Simulation summary

Crystal & Symmetry & System & Theory & Remark & Result \\
\hline
NiSrF6 & R-3m, No. 166 & at 8 GPa & M11 & - & computed smallest direct gap 9.637 eV \\
ZnCdSSe & Cm & - & r2SCAN meta-GGA & - & highest zone-centre vibration of the computed cell 297.2 cm⁻¹; energy of mixing from Cd2SSe and Zn2SSe in the Cm structure 11.58 meV/atom \\
InAsS & P2_1/m, No. 11 & - & SCAN+rVV10 & - & formation energy -0.45 eV per atom \\
BiNi4Mn4Sb3 & P-43m, No. 215 & - & PBEsol+DMFT & - & largest lasting moment of a d shell in the paramagnet 3.685 μB; largest instantaneous moment of a d shell 3.813 μB \\
Al2InPAs2 & I-4m2, No. 119 & uniaxial strain ∥ [110]: -3%, transverse dimensions constant & GGA-PBEsol & - & computed smallest direct gap 1.183 eV \\
AlAg2 & Cm, No. 8 & - & r2SCAN meta-GGA & - & formation energy -0.04 eV per atom \\
RbCN & Pmmn, No. 59 & - & HSE06 hybrid DFT & - & computed band gap 6.92 eV \\
Cu4PbBaO6 & C2/m, No. 12 & - & DFT-LDA & doubtful: it includes the strain energy of another functional's geometry & formation energy -1.20 eV per atom \\
RhBiI6 & C2, No. 5 & under uniaxial strain of -2.25% in the [100] direction & HSE06+D3(BJ) & - & computed smallest direct gap 1.986 eV; energy relative to the unstrained cell 1.619 meV/atom; uniaxial stress, positive in tension -0.653 GPa \\
InSiTe3 & P-31m, No. 162 & under uniaxial strain of -0.8% in the [1-100] direction & rVV10 & - & lowest optical phonon at the zone centre (negative if imaginary) 26.36 cm⁻¹ \\
Hg2Cd3S2Te3 & Imm2 & - & DFT-LDA & - & volume 29.5 Å³ per atom \\
SrPtSe6 & P-1 & - & PBEsol+SOC & doubtful: it includes the strain energy of another functional's geometry & formation energy -0.48 eV per atom \\